{"compound": "GeSi₄C", "space_group": "Cm", "system": "B replacing C, 1 in 6", "method": "PET-MAD-S 1.6 (machine-learned potential)", "substitutional energy [eV]": -0.6}
{"compound": "HfSnS₄", "space_group": "P-3m1", "system": "Bi replacing Hf, 1 in 4", "method": "r2SCAN+rVV10", "substitutional energy [eV]": 5.5}
{"compound": "Pb₃ZrTi₂O₉", "space_group": "Cmm2", "system": "Al replacing Ti, 1 in 4", "method": "r²SCAN", "substitutional energy [eV]": 3.1}
{"compound": "WMoO₆", "space_group": "P4cc", "system": "Nb replacing Mo, 1 in 4", "method": "PBEsol", "remark": "doubtful: the cells may differ in a second way, such as a distortion that only some of them made, so their differences needn't come from the stated change", "substitutional energy [eV]": -0.6}
{"compound": "MoSi2-type Ti₂Zn", "space_group": "I4/mmm", "system": "Cd replacing Zn, 1 in 9", "method": "PET-OMat-S (machine-learned potential)", "substitutional energy [eV]": 0.6}
{"compound": "SnSi3Ge4", "space_group": "Pmm2", "system": "C substituting for Ge (next to 2 Si and 2 Sn), 1 in 16", "method": "MACE-MPA-0 (machine-learned potential)", "substitutional energy [eV]": 1.4}
{"compound": "Cd₄S₂TeSe", "space_group": "Pmm2", "system": "Cl replacing Se, 1 in 4", "method": "PBEsol", "substitutional energy [eV]": 0.3}
{"compound": "C15 ZrV₂", "system": "Hf replacing Zr, 1 in 8", "method": "r²SCAN", "substitutional energy [eV]": -0.1}
{"compound": "In₅AlN₆", "space_group": "Cm", "system": "Sn replacing In (site 4 of 5), 1 in 15", "method": "revTPSS", "remark": "doubtful: it includes the strain energy of another functional's geometry", "substitutional energy [eV]": 0.1}
{"compound": "Cd₃ZnSe₄", "space_group": "P-43m", "system": "S replacing Se, 1 in 16", "method": "PBEsol", "substitutional energy [eV]": -0.2}
{"compound": "211 MAX phase V₂AlC", "system": "P replacing C, 1 in 8", "method": "PBEsol", "remark": "doubtful", "substitutional energy [eV]": 2.0}
{"compound": "MgY₂C₂", "space_group": "P-6m2", "system": "Ag replacing Mg, 1 in 7", "method": "MACE-MPA-0 (machine-learned potential)", "substitutional energy [eV]": 0.5}
{"compound": "WVS₂Se₂", "space_group": "P-6m2", "system": "P replacing Se, 1 in 8", "method": "PBE", "remark": "doubtful: it includes the strain energy of another functional's geometry", "substitutional energy [eV]": 1.3}
{"compound": "perovskite KMgF₃", "system": "Cs replacing K, 1 in 7", "method": "LDA", "remark": "doubtful: it includes the strain energy of another functional's geometry", "substitutional energy [eV]": 0.6}
{"compound": "Ti", "space_group": "Fm-3m", "system": "Sc substituting for Ti, 1 in 27", "method": "PBE", "substitutional energy [eV]": 0.4}
{"compound": "WReO₆", "space_group": "Fm-3m", "system": "Ta replacing W, 1 in 4", "method": "r²SCAN", "remark": "doubtful", "substitutional energy [eV]": -1.8}
{"compound": "cubic diamond (C)", "system": "F on a lattice site, 1 in 32", "method": "SevenNet-l3i5 (machine-learned potential)", "substitutional energy [eV]": 2.8}
{"compound": "HfSTe", "space_group": "P3m1", "system": "Sb replacing Te, 1 in 9", "method": "PBE+D3(BJ)", "substitutional energy [eV]": 1.2}
{"compound": "Sn₃Si₃CGe₅", "space_group": "P3m1", "system": "P replacing Ge (site 3 of 5), 1 in 15", "method": "PBE", "remark": "doubtful: it includes the strain energy of another functional's geometry", "substitutional energy [eV]": 0.6}
{"compound": "NiCo₂S₄", "space_group": "I4₁/amd", "system": "Ge replacing Co, 1 in 8", "method": "PBE", "remark": "doubtful: it includes the strain energy of another functional's geometry", "substitutional energy [eV]": 0.8}
{"compound": "YB₂C₂", "space_group": "P4/mbm", "system": "Ta replacing Y, 1 in 8", "method": "r²SCAN", "substitutional energy [eV]": 3.9}
{"compound": "monoclinic HfO₂", "space_group": "P2₁/c", "system": "P replacing O (3-fold site), 1 in 16", "method": "optB86b-vdW", "remark": "doubtful: it includes the strain energy of another functional's geometry", "substitutional energy [eV]": 8.3}
{"compound": "TiSnSe₄", "space_group": "P2/m", "system": "Sb replacing Sn, 1 in 4", "method": "PET-OMat-S (machine-learned potential)", "remark": "doubtful: it includes the strain energy of another functional's geometry", "substitutional energy [eV]": 0.3}
{"compound": "SnPtS2Se2", "space_group": "P3m1", "system": "P substituting for Se (site 1 of 2), 1 in 8", "method": "PBE", "remark": "doubtful: it includes the strain energy of another functional's geometry", "substitutional energy [eV]": 1.5}